Simulation summary

compound & symmetry & system & functional & remark & result & measured \\
\hline
WIrCo2 & Amm2 & - & TASK & - & magnetic moment per atom 0.46 Bohr magnetons per atom & - \\
MgHf$_{2}$ & R$\bar{3}$m & - & r2SCAN & - & atomic volume 22.5 Å³ per atom & - \\
CrB & Cmcm & - & PET-OMat-S (machine-learned potential) & - & formation energy -0.53 eV atom⁻¹ & formation enthalpy -78.9 kJ/mol (orthorhombic, 298 K) \\
PtAlIn & P4/nmm & (1+1) SL & HSE06 & - & K$_{0}$ 121 GPa & - \\
Cs$_{3}$Rb$_{3}$TeSe$_{5}$ & P31m & (2+2) SL & PET-OMat-S+D3(BJ) (machine-learned potential) & - & formation energy -0.93 eV atom⁻¹ & - \\
Ba3SrCa4Sn2Si2 & P1 & 2 + 2 superlattice & PBEsol & - & atomic volume 33.6 Å³ per atom & - \\
Ti$_{4}$Ga$_{2}$GeC & P$\bar{6}$m2 & (2+2) SL & PBEsol & - & atomic volume 14.8 Å³ per atom & - \\
Co2Cu & I4/mmm & - & SevenNet-0 (machine-learned potential) & doubtful: it relaxed to a cell whose proportions differ from the given one's by over 8% & elastic tensor component C$_{44}$ 79.16 GPa; highest phonon frequency at q = 0 for the cell used in the calculation 309.8 cm-1; polycrystalline Poisson's ratio ν (Hill average) 0.387; longitudinal sound velocity v$_{l}$ (polycrystalline) 5.890 km s⁻¹; aggregate shear-wave velocity V$_{S}$ 2.529 km s⁻¹; θ$_{D}$^el 380.5 K & - \\
Pt$_{10}$CdIn & Cmmm & (1+1) SL & SevenNet-0 (machine-learned potential) & - & Voigt–Reuss–Hill shear modulus 38.27 GPa; VRH Young's modulus 108.1 GPa; polycrystalline Poisson's ratio ν (Hill average) 0.412; longitudinal sound velocity v$_{l}$ (polycrystalline) 3.727 km s⁻¹; aggregate shear-wave velocity V$_{S}$ 1.443 km s⁻¹; θ$_{D}$^el 191.7 K & - \\
LaCoGe$_{3}$ & I4mm & - & PBEsol & - & electronic DOS in a window of about ±0.4 eV centered on the Fermi energy 0.381 states/eV per atom & - \\
ordered IrSn$_{0.5}$Ge$_{0.5}$ & Pmma & (1+1) SL & r2SCAN & - & crystallographic density D$_{x}$ 13.30 g/cm³; average nearest-neighbor distance ⟨d$_{NN}$⟩ 2.626 Å; unit-cell edge length a 5.574 Å; lattice parameter b 3.862 Å; c lattice constant 6.679 Å; mean separation ⟨d⟩ between tin and its 6 closest neighbors 2.628 Å & - \\
Al2Si2SbP & Pc & 2 + 2 superlattice & PBEsol & - & atomic volume 23.0 Å³ per atom & - \\
Te2As2S & - & sheet, two layers, parallel, Te over Te & LDA & - & calculated E$_{g}$ (direct) 0.890 eV & - \\
HfZrGe4 & Amm2 & 1 + 1 superlattice & r2SCAN & - & mean separation ⟨d⟩ between zirconium and its 10 closest neighbors 2.896 Å & - \\
Na2SrSeS & P3m1 & 1 + 1 superlattice & PET-OMat-S (machine-learned potential) & - & formation energy -1.47 eV atom⁻¹ & - \\
SrCu3Si & P4/nmm & - & HSE06 & - & electronic DOS in a window of about ±0.4 eV centered on the Fermi energy 0.385 states/eV per atom & - \\
ordered AgZn$_{0.5}$Cd$_{0.5}$In$_{0.5}$Ga$_{0.5}$ & Pm & (2+2) SL & PBEsol & doubtful: the cells may differ in a second way, such as a distortion that only some of them made, so their differences needn't come from the stated change & formation energy 0.01 eV atom⁻¹ & - \\
LiHg$_{2}$InSe$_{2}$S$_{2}$ & P$\bar{4}$ & (2+2) SL & r2SCAN & - & crystallographic density D$_{x}$ 5.951 g/cm³; average nearest-neighbor distance ⟨d$_{NN}$⟩ 2.509 Å; unit-cell edge length a 5.914 Å; c lattice constant 11.89 Å; mean separation ⟨d⟩ between selenium and its 4 closest neighbors 2.612 Å; mean separation ⟨d⟩ between sulfur and its 4 closest neighbors 2.523 Å & - \\
AlB2-type CaSi$_{2}$ & P6/mmm & - & optPBE-vdW & - & electronic DOS in a window of about ±0.4 eV centered on the Fermi energy 0.504 states/eV per atom & - \\
hcp Y & - & - & PBEsol & - & electronic DOS in a window of about ±0.4 eV centered on the Fermi energy 1.659 states/eV per atom & - \\
NaCuMnTeSe & P3m1 & (3+3) SL & PBEsol & - & magnetic moment per atom 0.98 Bohr magnetons per atom & - \\
Sc$_{2}$NiPd & P4/mmm & (1+1) SL & HSE06 & - & electronic DOS in a window of about ±0.4 eV centered on the Fermi energy 0.433 states/eV per atom & - \\
PdPtB & Pmn2$_{1}$ & (1+1) SL & mBEEF & - & atomic volume 12.6 Å³ per atom & - \\
Zr$_{4}$C$_{3}$S & Cmmm & - & PBEsol & - & formation energy -1.10 eV atom⁻¹ & - \\
ordered NbAl$_{0.5}$Ga$_{0.5}$ & I$\bar{4}$m2 & (1+1) SL & revTPSS & - & electronic DOS in a window of about ±0.4 eV centered on the Fermi energy 0.353 states/eV per atom & - \\
SrAgBiS3 & P21/m & - & PBEsol & - & formation energy -0.90 eV atom⁻¹ & - \\
Al$_{2}$SnBi$_{2}$ & I4/mmm & - & r2SCAN & doubtful: it relaxed to a cell whose proportions differ from the given one's by over 8% & formation energy 0.27 eV atom⁻¹ & - \\
Co$_{4}$Al$_{4}$GaGe & P$\bar{3}$m1 & (2+2) SL & LDA & - & electronic DOS in a window of about ±0.4 eV centered on the Fermi energy 0.675 states/eV per atom & - \\
PtWSe$_{4}$ & R$\bar{3}$m & (2+2) SL & SCAN & - & calculated band gap E$_{g}$ 0.00 eV & - \\
CoAlGe & P4/nmm & - & PET-OMat-S (machine-learned potential) & - & formation energy -0.34 eV atom⁻¹ & - \\
Ir$_{3}$NiAu & P2/m & (1+1) SL & MS0 & - & magnetic moment per atom 0.26 Bohr magnetons per atom & - \\
Ba$_{4}$AgAuO$_{4}$F$_{2}$ & C2/m & - & PBEsol & - & atomic volume 22.0 Å³ per atom & - \\